{"compound": "Pb3Ge3WO12", "space_group": "R3", "system": "biaxially strained by +2% in the (0001) plane", "method": "DFT-PBEsol", "lattice constant a [Å]": 11.63, "cell parameter along the c axis [Å]": 8.520, "ρ_calc [g/cc]": 6.061, "mean NN distance [Å]": 1.858, "shortest bond length from Pb to its first coordination sphere [Å]": 2.362, "maximum first-shell Pb–neighbour separation r_max [Å]": 2.435}